DFT-r2SCAN predicts that Ge5SiN8 in R-3m (ε_[1-100] = -1.2%, uniaxial) has an E(ε) − E(0) of 2.264 meV/atom and an applied uniaxial stress (σ > 0 for tension) of -5.927 GPa.